Simulation summary

MgHgGa2Al2S6Se2 [P1] by LAK → electron effective mass 0.26 electron masses
ordered In$_{0.2}$Ga$_{0.6}$Al$_{0.2}$P [Imm2, No. 44] by DFT-HSE06 → electron effective mass 0.34 electron masses